DFT results

Within LAK with a full core hole on r2SCAN geometries, an O atom (neighbours Zn at 1.96 Å (which has 4 O), Zn at 2.02 Å (4 O), In at 2.15 Å (5 O), In at 2.20 Å (5 O)) in amorphous In-Ga-Zn oxide (In:Ga:Zn = 2:3:1) (defect-free, quenched sample 1, 1 eV broadening, energy scale calibrated to ZnO's measured peak) (remark: such values missed their lab check; a learned potential made the glass) is found to have an onset of the O K-edge absorption (where the cross-section reaches 0.25 Mb) of 531.74 eV, a centroid of the O K-edge absorption (over 528 to 548 eV) of 538.58 eV, a peak energy of the O K-edge absorption (1st of 3 peaks) of 532.9 eV, a peak energy of the O K-edge absorption (2nd of 3 peaks) of 535.2 eV and a peak energy of the O K-edge absorption (3rd of 3 peaks) of 545.9 eV.
Within finite-field PBEsol, those unreacted O-H bonds that were held in place (2 per cell) around the step O-H* + TaCl5 → O-TaCl4* + HCl on hydroxylated monoclinic HfO2(-111), with 2.3 terminal OH and 2.3 bridging OH per nm² (1.3 nm² cell) (remark: not checked against measurements; each bond is taken as a local mode) is found to have a summed infrared intensity of their stretches (before the step, field normal to the surface) of 20 km/mol.